First-principles data

At the r2SCAN level, NbWB (#63) shows a minimum unscreened plasma energy over polarizations of 4.40 eV.